First-principles data

- monoclinic SbS2 (C2/m): r²SCAN+D3(BJ) calculated min. direct gap 1.674 eV
- cubic CaZrF6 (001) surface (Fm-3m), 12.8-Å-thick slab: HISS calculated min. direct gap 10.03 eV